DFT results

crystal	symmetry	case	method	volume [Å3/atom]
Ag2HgSnS2Se2	Fmm2, orthorhombic	-	PET-OMAD-S (machine-learned potential)	25.6
Tl3In2Cl2Br3	Cm, monoclinic	(001) biaxial strain, ε = -1.2%	CHGNet 0.3.0 (machine-learned potential)	36.2